{"compound": "Al2B3O6N", "space_group": "P63mc", "method": "r2SCAN", "magnetic moment [Bohr magnetons per atom]": 0.00}
{"compound": "Li3NHBr", "space_group": "#160", "method": "r2SCAN", "magnetic moment [Bohr magnetons per atom]": 0.00}
{"compound": "Cs6PdAu4H18", "space_group": "#129", "method": "r2SCAN+rVV10", "magnetic moment [Bohr magnetons per atom]": 0.00}
{"compound": "BaPb3F12", "space_group": "#8", "method": "r2SCAN+rVV10", "magnetic moment [Bohr magnetons per atom]": 0.00}
{"compound": "Li9MgB9", "space_group": "#187", "method": "r2SCAN", "magnetic moment [Bohr magnetons per atom]": 0.00}
{"compound": "B2 NbRu", "space_group": "#221", "method": "r2SCAN", "magnetic moment [Bohr magnetons per atom]": 0.24}
{"compound": "Cu2AlRhO4", "space_group": "P2/m", "method": "r2SCAN", "magnetic moment [Bohr magnetons per atom]": 0.00}
{"compound": "Ba2NiTiO6", "space_group": "#166", "method": "r2SCAN+rVV10", "magnetic moment [Bohr magnetons per atom]": 0.00}
{"compound": "Lu4GeC2Sb", "space_group": "#187", "method": "r2SCAN+rVV10", "magnetic moment [Bohr magnetons per atom]": 0.00}
{"compound": "Pt5HgSe", "space_group": "#123", "method": "r2SCAN+rVV10", "magnetic moment [Bohr magnetons per atom]": 0.00}
{"compound": "YMg2Tl", "space_group": "#123", "method": "r2SCAN", "magnetic moment [Bohr magnetons per atom]": 0.00}
{"compound": "CsLiTeO3", "space_group": "R3m", "method": "BEEF-vdW", "magnetic moment [Bohr magnetons per atom]": 0.00}
{"compound": "KNaPb2O3", "space_group": "#198", "method": "r2SCAN", "magnetic moment [Bohr magnetons per atom]": 0.00}
{"compound": "σ-dibarium diphosphate", "method": "r2SCAN", "magnetic moment [Bohr magnetons per atom]": 0.00}
{"compound": "TlCoTe2", "space_group": "#164", "method": "r2SCAN+rVV10", "magnetic moment [Bohr magnetons per atom]": 0.00}
{"compound": "NaLaO(OH)2", "space_group": "Fmmm", "method": "HSE06", "magnetic moment [Bohr magnetons per atom]": 0.00}
{"compound": "Ca2AuPBr2", "space_group": "#194", "method": "r2SCAN", "magnetic moment [Bohr magnetons per atom]": 0.00}
{"compound": "HfIr2Zn", "space_group": "#225", "method": "r2SCAN", "magnetic moment [Bohr magnetons per atom]": 0.00}
{"compound": "K(NO2)(SO4)", "space_group": "#143", "method": "r2SCAN", "magnetic moment [Bohr magnetons per atom]": 0.00}
{"compound": "LuB2C2", "space_group": "#127", "method": "r2SCAN+rVV10", "magnetic moment [Bohr magnetons per atom]": 0.00}
{"compound": "Ni3Pd3Ge2As", "space_group": "#189", "method": "r2SCAN", "magnetic moment [Bohr magnetons per atom]": 0.00}
{"compound": "Lu2AlSi2", "space_group": "#71", "method": "r2SCAN", "magnetic moment [Bohr magnetons per atom]": 0.00}
{"compound": "AlSiCN", "space_group": "#160", "method": "r2SCAN", "magnetic moment [Bohr magnetons per atom]": 0.00}
{"compound": "KAu2Cd3Sb", "space_group": "P4/nmm", "method": "r2SCAN+rVV10", "magnetic moment [Bohr magnetons per atom]": 0.00}